AuCs2Sb [Cmcm]
functional: DFT (PBEsol)
direction-averaged hole mass m_h (harmonic mean): 1.049 mₑ
Hill-averaged shear modulus G_H: 4.87 GPa
aggregate Young's modulus Y (VRH): 13.12 GPa
ν_H: 0.347
longitudinal sound speed in the polycrystalline material: 1.856 km/s
polycrystalline shear wave velocity: 0.899 km/s